Simulation summary

transition-state theory on rev-vdW-DF2//r²SCAN+rVV10 gives the reaction O-Si(SiCl3)(OH)2* + H2O → O-Si(OH)3* + SiHCl3 (co-reactant's ligand exchange; following O-H* + Si2Cl6 → O-Si(SiCl3)Cl2* + HCl and then O-Si(SiCl3)Cl2* + H2O → O-Si(SiCl3)Cl(OH)* + HCl and then O-Si(SiCl3)Cl(OH)* + H2O → O-Si(SiCl3)(OH)2* + HCl; the grafted Si is bonded to one O of the surface; SiCl3 = trichlorosilyl) on hydroxylated α-cristobalite SiO2(101) (single silanols, 4.9 OH/nm²) (1.63 nm² supercell) (remark: r2SCAN+rVV10 missed its lab check on barriers; a higher saddle may lie on the way) a common logarithm of the reaction rate in s⁻¹ per open site under 1 Torr of reactant gas at 100 °C of -3.8, a common logarithm of the reaction rate in s⁻¹ per open site under 1 Torr of reactant gas at 200 °C of -2.8, a common logarithm of the reaction rate in s⁻¹ per open site under 1 Torr of reactant gas at 300 °C of -2.1, a common logarithm of the reaction rate in s⁻¹ per open site under 1 Torr of reactant gas at 400 °C of -1.6, a log10(k/s⁻¹) from the adsorbed state at 100 °C of -2.6 and a log10(k/s⁻¹) from the adsorbed state at 200 °C of 0.3. transition-state theory on r²SCAN+rVV10 predicts that the etch step Cl2(g) → Cl (on a further Ge) + Cl (on a further Ge), with the surface's Ge-Ge and Ge-Ge parted, and Ge-H formed (the first reaction of Cl2 near the Ge-Ge back bond of (*Ge)2GeCl2; once the site has reacted with 1 HCl) on hydrogen-terminated germanium (111) with one Ge-H bond per top-layer atom (1.25 nm² surface cell) (remark: this method missed its lab check on barriers; a lower path may exist; another bond may react more easily) has a log10 of the elementary-step rate per free surface site in s⁻¹ from the gas at p = 1 Torr and T = 25 °C of -2.1, a log10 of the elementary-step rate per free surface site in s⁻¹ from the gas at p = 1 Torr and T = 250 °C of 0.2, a log10 of the elementary-step rate per free surface site in s⁻¹ from the gas at p = 1 Torr and T = 600 °C of 1.5, a log10(k/s⁻¹) for barrier crossing from the adsorbed state at 25 °C of 3.0, a log10(k/s⁻¹) for barrier crossing from the adsorbed state at 250 °C of 7.2 and a log10(k/s⁻¹) for barrier crossing from the adsorbed state at 600 °C of 9.4. transition-state theory on HSE06-D3(BJ)//r²SCAN+rVV10 with a CCSD(T) cluster correction gives the etch step (*Ge)2(*SiH)Ge• + CH3F(g) → (*Ge)2(*SiH)GeF + CH3(g) (the dangling bond taking F from CH3F) on Si0.5Ge0.5(100)-(2×1), with one H on each dimer atom (1.22 nm² cell) (remark: this method missed its lab check on barriers; one random arrangement of the alloy; semilocal DFT tends to lower or remove radicals' barriers) a log10 of the elementary-step rate per free surface site in s⁻¹ from the gas at p = 1 Torr and T = 25 °C of -16.9, a log10 of the elementary-step rate per free surface site in s⁻¹ from the gas at p = 1 Torr and T = 250 °C of -7.8, a log10 of the elementary-step rate per free surface site in s⁻¹ from the gas at p = 1 Torr and T = 600 °C of -2.7, a log10(k/s⁻¹) for barrier crossing from the adsorbed state at 25 °C of -10.3 and a log10(k/s⁻¹) for barrier crossing from the adsorbed state at 250 °C of -0.3. transition-state theory on HSE06-D3(BJ)//r²SCAN+rVV10 predicts that the etch step (*N)3SiF + HF(g) → (*N)2SiF2 + *NH (HF breaking the Si-N back bond, with a neighbouring group of the surface as the proton's relay) on β-Si3N4(10-10) surface with 4.5 NH2 groups and 4.5 NH groups per nm² (1.32 nm² surface cell) (remark: r2SCAN+rVV10 missed its lab check on barriers) has a log10 of the elementary-step rate per free surface site in s⁻¹ from the gas at p = 1 Torr and T = 250 °C of -9.6, a log10 of the elementary-step rate per free surface site in s⁻¹ from the gas at p = 1 Torr and T = 600 °C of -4.7, a log10(k/s⁻¹) for barrier crossing from the adsorbed state at 25 °C of -23.7, a log10(k/s⁻¹) for barrier crossing from the adsorbed state at 250 °C of -8.1 and a log10(k/s⁻¹) for barrier crossing from the adsorbed state at 600 °C of 0.2.